IrPtO4 (space group No. 65) by vdW-DF -> cell volume per atom 11 Å^3/atom
ordered KTa0.5Nb0.5O3 (space group No. 44), -1% isotropic strain within the (010) plane by DFT (r2SCAN) (remark: doubtful: the cell's symmetry or starting geometry may have kept it from a lower structure) -> average ε_∞ 5.292